GaRhSc [Pnma] was studied in hybrid DFT (HSE06), where its atomic volume equals 17.0 Å^3/atom. PtSe8Sn2Ti [P2/m] was studied in vdW-DF2, where its atomic volume equals 27.5 Å^3/atom.